crystal; system; functional; remark; relative weight of the specified vibration in the band [%]
β-Si3N4(0001) with NH2 and NH coverages of 6.0 and 6.0 nm⁻²; band of the antisymmetric deformation of CH3 bonded to Si (2 modes per cell) at the reacting site after the step N-H* + SiMe2(NMe2)2 → N-SiMe(NMe2)2* + CH4, 1.5 nm² cell; r²SCAN+rVV10; the product may have lower forms; 73
Si(100)-(2×1):H with one H bonded to each Si of every dimer; "band of the symmetric Mo-Cl stretch of Cl bonded to Mo (mixed with the motion of the slab's own bonds; one mode per cell) at the reacting site after the step Si-H* + MoCl5 → Si-MoCl4* + HCl, 1.2 nm² cell"; r²SCAN+rVV10; "the product may have lower forms; less sure, as it couples to atoms that were held"; 51